Calculated properties

formula	method	remark	ideal work of separation (W_sep) [J/m^2]	adhesion work (no more than twice the surface energy of the metal) [J/m^2]	equilibrium wetting angle θ_eq [deg]
Ru(0001) on a Ta2O5(100) substrate	r2SCAN+rVV10	this method failed a lab check: a work of adhesion's change between two substrates	1.38	1.38	125